{"compound": "Sc₄Te₄Se", "space_group": "C2/m", "method": "r²SCAN", "heat of formation [eV/atom]": -1.52}
{"compound": "Pt₁₂GaPbAl₂", "space_group": "I4/mmm", "method": "r²SCAN", "heat of formation [eV/atom]": -0.50}
{"compound": "La₆SbAs₅", "space_group": "C2/m", "method": "PET-OMAD-S (machine-learned potential)", "heat of formation [eV/atom]": -1.33}
{"compound": "Ba4Zn3F14", "space_group": "P-62m", "method": "PBEsol", "heat of formation [eV/atom]": -3.23}
{"compound": "Ba5Nb4O15", "space_group": "P-3m1", "method": "SCAN+rVV10", "heat of formation [eV/atom]": -3.34}
{"compound": "Sc₂TiZn₃", "space_group": "P4/mmm", "method": "HSE06", "remark": "doubtful: it includes the strain energy of another functional's geometry", "heat of formation [eV/atom]": -0.30}
{"compound": "PbSbO₂I", "space_group": "P2₁/m", "method": "MS0", "remark": "doubtful: it includes the strain energy of another functional's geometry", "heat of formation [eV/atom]": -1.16}
{"compound": "CuAuInAlTe₄", "space_group": "I4̄", "method": "r²SCAN+SOC", "heat of formation [eV/atom]": -0.34}